Simulation summary

DFT-r2SCAN gives ordered Al₁.₅Ga₀.₅O₃ in Cm (-3% (010) biaxial strain) an elastic strain energy of 24.76 meV atom⁻¹ and an average in-plane stress (tensile positive) of -14.01 GPa. PET-OMat-S (machine-learned potential) predicts that In₈CuAu in C222 (-3% (001) biaxial strain) has an elastic strain energy of 7.552 meV atom⁻¹ and an average in-plane stress (tensile positive) of -1.541 GPa. PET-OMAD-S (machine-learned potential) gives InGa6Sb7 in R3m (-2% uniaxial strain along [11-20]) an elastic strain energy of 2.436 meV atom⁻¹ and a uniaxial stress (+ tensile, − compressive) of -1.337 GPa. DFT-PBE gives ordered CoGe₀.₂₅Si₀.₇₅ in R3 (ε_[112̄0] = +2%, uniaxial) an elastic strain energy of 3.480 meV atom⁻¹ and a uniaxial stress (+ tensile, − compressive) of 5.038 GPa. MACE-MPA-0 (machine-learned potential) predicts that alpha-quartz SiO₂ in P3₂21 (-1.5% (0001) biaxial strain) has an elastic strain energy of 1.660 meV atom⁻¹ and an average in-plane stress (tensile positive) of -1.346 GPa. DFT-PBEsol gives K₂TeO₃ in P3̄ (-1.5% (0001) biaxial strain) an elastic strain energy of 2.403 meV atom⁻¹ and an average in-plane stress (tensile positive) of -1.141 GPa. PET-MAD-S 1.6+D3(BJ) (machine-learned potential) gives ordered AlP₀.₅Sb₀.₅ in R3m (ε_[0001] = -1%, uniaxial) an elastic strain energy of 0.883 meV atom⁻¹ and a uniaxial stress (+ tensile, − compressive) of -1.156 GPa. MACE-MPA-0 (machine-learned potential) predicts that Sn₂LaNaO₆ in I4̄2m (-2% (110) biaxial strain) has an elastic strain energy of 10.13 meV atom⁻¹ and an average in-plane stress (tensile positive) of -6.326 GPa.